DFT results

bare W(110) surface, reaction C2H5S* → C2H4 + SH* at a full inhibitor layer of diethyl sulfide (bound by Et2S → C2H5S* + C2H5*; 2.7 per nm²), lateral cell area: 1.48 nm² by RPBE//r2SCAN+rVV10 (remark: r2SCAN+rVV10 missed its lab check on layers' densities and losses) -> reaction energy (to the separated products) 1.16 eV
amorphous Si40C44H60 (SiC:H, [H] = 42 at.%), reaction Si-H + H2O → Si-OH + H2 of one molecule with one Si-H bond, at one 1.49 Å bond selected for a low transition-state energy, attacked Si coordinated by H (1.49 Å) and three C (1.86, 1.90 and 1.92 Å), leaving H by 1 Si by r2SCAN+rVV10 (remark: this method missed its lab check on reaction energies; the glass is a bond-switching model) -> reaction energy (from the free gas and the empty glass, with the by-product removed to the gas, negative if favourable) -1.02 eV